compound  system  theory  remark  result
bare W(110) surface  reaction [C6H6N]* + HfCp2Me2 → Me* + [C6H6N]Hf(C5H5)2Me* (HfCp2Me2 = bis(cyclopentadienyl)dimethylhafnium) at a full inhibitor layer of aniline (bound by aniline → C6H6N* + ½ H2; 2.7 per nm²), 1.48 nm² slab cell, gas phase at 10 Pa  transition-state theory on optB88-vdW//r²SCAN+rVV10  not checked against measurements; from a constrained structure, not a true saddle; its electronic state is in doubt; the product can fall back, so it assumes a further step that takes 1 s; with estimated vibrations  log10 of the net rate per site in s⁻¹ at 150 °C, for this reaction in the absence of competing ones -2.3; log10 of the net rate per site in s⁻¹ at 250 °C, for this reaction in the absence of competing ones -5.1; log10 of the net rate per site in s⁻¹ at 350 °C, for this reaction in the absence of competing ones -7.0
bare Ru(0001) surface  reaction Ru(tmm)(CO)3 → Ru(tmm)(CO)2* + CO* (Ru(tmm)(CO)3 = tricarbonyl(trimethylenemethane)ruthenium) at a full inhibitor layer of diethyl disulfide (bound by Et2S2 → 2 C2H5S*; 2.5 per nm²), 1.57 nm² slab cell, gas phase at 10 Pa  transition-state theory on optB88-vdW//r²SCAN+rVV10  not checked against measurements; from a constrained structure, not a true saddle; the inhibitors move aside, over an unknown barrier; the product can fall back, so it assumes a further step that takes 1 s; the top may be a constrained point on the way into the layer; with estimated vibrations  log10 of the net rate per site in s⁻¹ at 150 °C, for this reaction in the absence of competing ones -7.3; log10 of the net rate per site in s⁻¹ at 250 °C, for this reaction in the absence of competing ones -6.2; log10 of the net rate per site in s⁻¹ at 350 °C, for this reaction in the absence of competing ones -6.2
a-HfO2 (6.7 OH/nm²)  reaction MoO2Cl2 → MoO2Cl* + Cl* at a full inhibitor layer of bis(dimethylamino)dimethylsilane (bound by SiMe2(NMe2)2 + H* → SiC4H12N* + C2H7N; 1.7 per nm²), less one molecule per cell,, lateral cell area: 1.19 nm²  r²SCAN+rVV10  not checked against measurements; in the adsorbed product the ligand only bridges to the surface; one patch of a glass that a learned potential made  reaction energy to the adsorbed products, relative to the separated reactants -1.64 eV
bare Cu(111) surface  reaction [C4H9S]* + Si(NCO)4 → NCO* + [C4H9S]Si(NCO)3 at a full inhibitor layer of butanethiol (bound by BuSH → C4H9S* + ½ H2; 6.1 per nm²), lateral cell area: 1.48 nm²  optB88-vdW//r²SCAN+rVV10  not checked against measurements; a surface atom is drawn up, over an unknown barrier; an inhibitor lifts off the surface, over an unknown barrier; from a constrained structure, not a true saddle  ΔE‡ relative to the separated reactants 3.32 eV; activation energy from the adsorbed state 3.89 eV